DFT results

We ran r2SCAN on the V_Si–O complex in NiSi (Pnma, orthorhombic) (O coordination: 1 Si + 3 Ni, incl. E_f(V_Si) vs. elemental Si, O source: H₂O, H₂ released) (remark: not checked against measurements) and found that its dissolution energy neglecting zero-point vibrations is 3.08 eV and its ZPE-corrected solution energy is 2.85 eV.

When one Kr atom in InGaZnO₄ in the amorphous state (lowest-energy interstitial site of one cell, centre 1.67 Å from the nearest pristine host atom, shortest contact with the host Kr···O 2.75 Å) is calculated with rev-vdW-DF2 on r2SCAN+rVV10 geometries (remark: not checked against measurements; a learned potential made the glass; bonds of the glass change; the energy may include a settling of the glass), the energy of solution from the gas phase (negative if energetically favourable) is 1.84 eV.

We ran r2SCAN on the V_Co–O complex in CoSi₂ (Fm-3m, cubic) (relative to the defect-free crystal, O adjacent to 2 Si, H₂O as O source and H₂ as by-product, pure Co as reservoir for the removed Co) (remark: not checked against measurements) and found that its dissolution energy neglecting zero-point vibrations is 2.33 eV and its ZPE-corrected solution energy is 2.10 eV.

We ran RPBE on r2SCAN geometries on an Irᵢ center in Nb₄N₃ (I4/mmm, tetragonal) (remark: not checked against measurements) and found that its heat of solution of Ir from bulk iridium is 4.46 eV.

When an Au_Si center in ZrSi₂ (Cmcm, orthorhombic) (energetically preferred site among the inequivalent ones) is calculated with r2SCAN (remark: not checked against measurements), the dissolution energy of Au with elemental bulk Au and Si as reference states is -0.19 eV.

We ran r2SCAN on interstitial Ru in amorphous Sc₂O₃ (charge state +3, EF at midgap, averaged over the lowest-energy site of each cell) (remark: not checked against measurements; a learned potential made the glass) and found that its insertion energy relative to bulk Ru is 2.81 eV and its solution energy relative to an isolated Ru atom is -3.46 eV.

When the V_Al–Br complex in PtAl₂ (Fm-3m, cubic) (4 Pt and 6 Al around Br, counting Al vacancy formation relative to pure Al, Br supplied by HBr with loss of H₂) is calculated with r2SCAN (remark: not checked against measurements), the dissolution energy neglecting zero-point vibrations is 3.11 eV and the ZPE-corrected solution energy is 3.10 eV.

When Ga on Ru's site in RuSi (Pm-3m) is calculated with RPBE on r2SCAN geometries (remark: not checked against measurements; may not be converged with the cell's size), the dissolution energy of Ga with elemental bulk Ga and Ru as reference states is 3.81 eV.

When one HF molecule in amorphous Si₄₄O₆₆ cell representing SiOₓ at x = 1.5 (lowest-energy interstitial site of one cell, centre 2.63 Å from the nearest pristine host atom, shortest contact with the host H···O 1.70 Å) is calculated with PBE0-D3(BJ) on r2SCAN+rVV10 geometries (remark: not checked against measurements; the glass is a bond-switching model), the energy of solution from the gas phase (negative if energetically favourable) is -0.49 eV.

When a Feᵢ center in Ta₂N (P-31m, trigonal) is calculated with r2SCAN (remark: not checked against measurements), the heat of solution of Fe from bulk iron is 4.86 eV.

When a Cd_Si center in NiSi₂ (Fm-3m, cubic) is calculated with r2SCAN (remark: not checked against measurements), the dissolution energy of Cd with elemental bulk Cd and Si as reference states is 0.60 eV.

We ran PBE0-D3(BJ) on r2SCAN+rVV10 geometries on one Ne atom in SnO₂ in the amorphous state (lowest-energy interstitial site of one cell, centre 1.49 Å from the nearest pristine host atom, shortest contact with the host Ne···O 2.38 Å) (remark: not checked against measurements; a learned potential made the glass; bonds of the glass change) and found that its energy of solution from the gas phase (negative if energetically favourable) is 0.60 eV.

When a Mnᵢ center in ZrC (Fm-3m, cubic) is calculated with optB86b-vdW on r2SCAN geometries (remark: not checked against measurements), the heat of solution of Mn from bulk manganese is 5.77 eV.

We ran RPBE on r2SCAN geometries on Pt on Ta's site in TaB2 (P6/mmm) (remark: not checked against measurements) and found that its dissolution energy of Pt with elemental bulk Pt and Ta as reference states is 3.05 eV.

We ran PBEsol on r2SCAN geometries on a Sbᵢ center in Pd₂Si (P-62m, hexagonal) (remark: not checked against measurements; a lower, disordered structure isn't counted) and found that its heat of solution of Sb from bulk antimony is 1.23 eV.

We ran optB86b-vdW on r2SCAN geometries on an In_Mo center in MoP (P-6m2, hexagonal) (remark: not checked against measurements) and found that its dissolution energy of In with elemental bulk In and Mo as reference states is 4.17 eV.

We ran PBEsol on rescaled r2SCAN geometries on the V_Ta–F complex in Ta₂C (P-3m1, trigonal) (F neighboring 3 Ta, incl. Ta vacancy formation, μ_F from F₂(g), μ_Ta from pure Ta) (remark: not checked against measurements) and found that its dissolution energy neglecting zero-point vibrations is 1.98 eV and its dissolution energy with r2SCAN zero-point correction is 2.01 eV.

We ran r2SCAN on an extra Y atom in porous organosilicate glass (SiCOH) with two methyl groups to three Si (charge state +1, EF at midgap, averaged over the lowest-energy site of each cell) (remark: not checked against measurements; the glass is a bond-switching model) and found that its insertion energy relative to bulk Y is -1.02 eV and its solution energy relative to an isolated Y atom is -5.13 eV.

We ran RPBE on r2SCAN geometries on an Inᵢ center in NbSi₂ (P6₂22, hexagonal) (remark: not checked against measurements; it pushes an atom of Si off its site) and found that its heat of solution of In from bulk indium is 4.84 eV.

We ran PBEsol on r2SCAN geometries on an Y_W center in W₂C (P-31m, trigonal) (remark: not checked against measurements) and found that its dissolution energy of Y with elemental bulk Y and W as reference states is 0.24 eV.

We ran r2SCAN on Ar trapped at a vacancy of C in Ti2AlC (P63/mmc) (Ar next to 6 Ti, including the vacancy's formation, Ar taken from Ar gas, removed C referred to the pure element) (remark: not checked against measurements) and found that its dissolution energy neglecting zero-point vibrations is 8.81 eV and its ZPE-corrected solution energy is 8.87 eV.

We ran PBEsol on rescaled r2SCAN geometries on Br at a vacancy trap site in Pd (Fm-3m, cubic) (Br coordination: 12 Pd, incl. E_f(vacancy), Br source: HBr, H₂ released) (remark: not checked against measurements; run without spin, though r2SCAN would give the crystal moments) and found that its dissolution energy neglecting zero-point vibrations is 1.58 eV and its dissolution energy with r2SCAN zero-point correction is 1.56 eV.

We ran r2SCAN on the V_Ru–Br complex in RuAl (Pm-3m, cubic) (8 Al and 6 Ru around Br, counting Ru vacancy formation relative to pure Ru, Br supplied by HBr with loss of H₂) (remark: not checked against measurements) and found that its dissolution energy neglecting zero-point vibrations is 4.09 eV and its ZPE-corrected solution energy is 4.08 eV.

We ran RPBE on rescaled r2SCAN geometries on the V_Al–P complex in CoAl (Pm-3m, cubic) (P adjacent to 8 Co and 6 Al, including the cost of creating the Al vacancy, relative to gas-phase P2 and pure aluminum) (remark: not checked against measurements; run without spin, though r2SCAN would give the crystal moments) and found that its dissolution energy neglecting zero-point vibrations is 0.25 eV and its dissolution energy with r2SCAN zero-point correction is 0.28 eV.